DFT results

## AsVO4 (I41/amd)
DFT (PBEsol) results
hole mass (harmonic mean over directions): 0.527 m_e

## CdMg4S2Te3 (Cm)
SOGGA results
remark: doubtful
hole mass (harmonic mean over directions): 0.624 m_e

## Fr2KAsH2F4 (I4/mmm, no. 139)
DFT (PBEsol) results
hole mass (harmonic mean over directions): 0.822 m_e
shear modulus (Hill average): 15.47 GPa
Young's modulus (Hill average): 39.38 GPa
elastic constant C11: 53.80 GPa
elastic constant C12: 27.78 GPa

## AlGa2NO7 (Cm)
optB88-vdW results
hole mass (harmonic mean over directions): 2.710 m_e

## K2Li4AsSb (Pmm2)
r2SCAN+SOC results
hole mass (harmonic mean over directions): 0.406 m_e

## Pb4CdTe5 (R-3m, no. 166)
DFT (LDA) results
remark: doubtful: the gap is so narrow that the bands may be inverted
hole mass (harmonic mean over directions): 0.162 m_e

## SnGe2STe2 (P3m1, no. 156)
rSCAN results
hole mass (harmonic mean over directions): 0.236 m_e

## TlTeO3F (P2_1/m, no. 11)
DFT (r2SCAN) results
hole mass (harmonic mean over directions): 1.287 m_e
highest zone-centre vibration of the computed cell: 789.8 cm⁻¹

## CdHg3Zn4Se8 (P3m1, no. 156)
DFT (r2SCAN) results
remark: doubtful: the gap is so narrow that the bands may be inverted
hole mass (harmonic mean over directions): 0.132 m_e

## Fr3LuF6 (I4/m, no. 87)
DFT (r2SCAN) results
remark: doubtful: two programs disagree under PBEsol
hole mass (harmonic mean over directions): 7.667 m_e

## LuSi2NbO8 (I-4m2, no. 119)
TM results
hole mass (harmonic mean over directions): 4.951 m_e

## CsInC2S6 (R-3)
DFT (PBEsol) results
hole mass (harmonic mean over directions): 1.361 m_e
shear modulus (Hill average): 10.14 GPa
Young's modulus (Hill average): 26.63 GPa
elastic constant C11: 49.42 GPa
elastic constant C12: 10.54 GPa

## Cu3ScAl2O6 (C2/m, no. 12)
r2SCAN-L results
remark: doubtful
hole mass (harmonic mean over directions): 3.420 m_e

## Ba2Mg2SiGe (Pmc2_1, no. 26)
TASK results
hole mass (harmonic mean over directions): 0.307 m_e

## CuGa3P2Te2 (P-4m2)
SG4 results
remark: doubtful: the gap is so narrow that the bands may be inverted
hole mass (harmonic mean over directions): 0.150 m_e

## Po3TeCl4 (Cm, no. 8)
r2SCAN+D3(BJ)-ATM results
hole mass (harmonic mean over directions): 1.351 m_e
energy of mixing from PoCl and TeCl in the C2/m structure: -4.404 meV/atom

## SnSc4Se7 (P-3m1, no. 164)
r2SCAN+rVV10 results
hole mass (harmonic mean over directions): 0.787 m_e

## K4CdN2 (R-3m)
DFT (PBEsol) results
remark: doubtful
hole mass (harmonic mean over directions): 3.626 m_e

## MgSbO3 (R-3, no. 148)
DFT (PBEsol) results
hole mass (harmonic mean over directions): 1.863 m_e
shear modulus (Hill average): 74.29 GPa
Young's modulus (Hill average): 190.7 GPa
elastic constant C11: 255.9 GPa
elastic constant C12: 102.6 GPa

## Al3GaSnSb2Te (Cm)
DFT (r2SCAN) results
hole mass (harmonic mean over directions): 0.196 m_e
highest zone-centre vibration of the computed cell: 333.9 cm⁻¹
energy of mixing from Ga4SnSb2Te and Al4SnSb2Te in the I-42m structure: 0.691 meV/atom

## BeZnS2 (P-4m2, no. 115)
SG4 results
hole mass (harmonic mean over directions): 0.432 m_e
shear modulus (Hill average): 45.46 GPa
Young's modulus (Hill average): 116.4 GPa
energy relative to the I-42d structure: 20.24 meV/atom
Poisson's ratio (Hill average): 0.281

## Ba3SrSi2S8 (C2)
rev-vdW-DF2 results
hole mass (harmonic mean over directions): 1.245 m_e

## MgCd3SeS3 (R3m, no. 160)
DFT (LDA) results
hole mass (harmonic mean over directions): 0.352 m_e
highest zone-centre vibration of the computed cell: 339.1 cm⁻¹
energy of mixing from MgCd3S4 and MgCd3Se4 in the P-43m structure: 4.510 meV/atom

## Cd2Si2P3Sb (C2, no. 5)
DFT (LDA) results
hole mass (harmonic mean over directions): 0.183 m_e

## Cs2K2Na3LiTe4 (Fmm2, no. 42)
DFT (r2SCAN) results
hole mass (harmonic mean over directions): 1.008 m_e
highest zone-centre vibration of the computed cell: 240.2 cm⁻¹
energy of mixing from CsKNa2Te2 and CsKLi2Te2 in the P4mm structure: 8.368 meV/atom

## MgGeO3 (C2/m)
DFT (r2SCAN) results
remark: doubtful
hole mass (harmonic mean over directions): 2.947 m_e

## Hf3TiN4Br4 (Pm)
HSE06+D3(BJ) results
hole mass (harmonic mean over directions): 0.831 m_e
shear modulus (Hill average): 29.96 GPa
Young's modulus (Hill average): 78.05 GPa
highest zone-centre vibration of the computed cell: 744.8 cm⁻¹
energy of mixing from TiNBr and HfNBr in the R-3m structure: 15.61 meV/atom
Poisson's ratio (Hill average): 0.303

## ZnCd3In2P2N8 (P1, no. 1)
WC results
hole mass (harmonic mean over directions): 1.003 m_e

## B5N4As (I-4, no. 82)
DFT (PBEsol) results
hole mass (harmonic mean over directions): 0.609 m_e
shear modulus (Hill average): 272.0 GPa
Young's modulus (Hill average): 622.7 GPa
elastic constant C11: 622.0 GPa
elastic constant C12: 103.2 GPa

## BaMg2SbBi (P3m1, no. 156)
MS-B86bl results
hole mass (harmonic mean over directions): 0.187 m_e

## Mg4Zn2S4TeSe (Cm, no. 8)
DFT (PBEsol) results
hole mass (harmonic mean over directions): 0.595 m_e
shear modulus (Hill average): 19.42 GPa
Young's modulus (Hill average): 52.32 GPa
highest zone-centre vibration of the computed cell: 349.3 cm⁻¹
energy of mixing from Mg2ZnS2Se and Mg2ZnS2Te in the Cmc21 structure: 4.120 meV/atom
Poisson's ratio (Hill average): 0.347

## PbAlBHfSe6 (R3, no. 146)
hybrid DFT (HSE06) results
hole mass (harmonic mean over directions): 0.632 m_e